1. Ge7Si5 (P31m): r2SCAN+rVV10 net magnetic moment 0.00 μB/atom
2. UBe16C9 (R-3m), wavelength: 633, thickness: 10: r²SCAN (remark: only rough, in a semimetal) ratio of the second-greatest to the greatest of the three principal plasma energies 1
3. AgAlS2 (P3m1): r2SCAN+rVV10 density 4.56 g/cm³, energy above competing phases 53 meV/atom, cohesive energy 4.11 eV/atom; vs observed: AgAlS2 (chalcopyrite, I-42d): density 3.94 g/cm³
4. ClO2 (P-1): HSE06 calculated least direct gap 1.17 eV
5. LaCrC2 (Pnma): r²SCAN formation energy -0.05 eV/atom
6. NaLiZnO2 (C2/m): DD-r2SCANH with spin-orbit coupling excess of the least direct gap over the band gap by DD-r2SCANH 0.00 eV
7. vacancy-ordered double perovskite Rb2ZrCl6 (Fm-3m): HSE06 calculated least direct gap 4.84 eV
8. LaAlMoO6 (P312): r²SCAN calculated least direct gap 2.64 eV
9. Th2RhAu (Amm2): r²SCAN volume 25.0 Å³/atom
10. Y3ZnC (Cmcm): r²SCAN width of the hyperbolic range of photon energy 0.00 eV, chroma C* 8, lightness L* 71, redness a* 5, yellowness b* 7, least plasma energy over polarisations 1.15 eV
11. TaPtIn (F-43m): r²SCAN formation energy -0.51 eV/atom
12. ZrRuRhSn (F-43m): r²SCAN largest atomic moment 0.56 μB, magnetisation 0.17 T, size of the spin polarisation at Fermi level 96 %, lead of parallel spins over the best other order 14 meV per magnetic atom
13. NiCoMn2O6 (R3): derived from r2SCAN+U and from harmonic phonons (PBEsol) harmonic heat capacity per volume at 298 K by PBEsol 3.22 MJ/(m³·K)
14. BaZnOS (Cmcm): r2SCAN+rVV10 static dielectric constant 14.0
15. SiAsCl (Pnnm): r2SCAN+D4 density-of-states mass of the electrons 1.21 mₑ, electrons' least distance to the next band, among the states near their edge 0.00 eV, electron mass in the lightest direction 0.13 mₑ, electron mass in the heaviest direction 4.96 mₑ, electrons' distance to the next band at their edge 0.05 eV, density-of-states mass of the holes 1.10 mₑ
16. CaAgSb (Pnma): r²SCAN mean linear thermal expansion at 300 K in the full quasi-harmonic approximation by r2SCAN 21.9 10⁻⁶/K, share of the other modes' expansion at 300 K that stiffening modes cancel, by r2SCAN 0.0 %
17. YHSe (P6_3/mmc): HSE06 calculated band gap 2.72 eV
18. Li3CuCl4 (Pm-3m): r2SCAN+rVV10 mean electron effective mass 0.35 m_e
19. Rh2Be (I4/mmm): isotropic Eliashberg theory in r2SCAN superconducting temperature by isotropic Eliashberg theory 3.3 K
20. SrPb3GeSe5 (Cm): r2SCAN+rVV10 density-of-states mass of the electrons 0.41 mₑ, electron mass in the lightest direction 0.18 mₑ, electron mass in the heaviest direction 0.96 mₑ, electrons' distance to the next band at their edge 1.02 eV, density-of-states mass of the holes 0.70 mₑ, hole mass in the lightest direction 0.18 mₑ
21. CuBe2BS4 (I-4): HSE06 formation energy -0.79 eV/atom
22. ordered Cs0.2Li0.8Cl (Amm2): HSE06 calculated band gap 6.77 eV
23. Sc2Cr3Si4 (Pnma): PBEsol calculated band gap 0.00 eV
24. TlIClF (P2_1/m): HSE06 calculated band gap 3.23 eV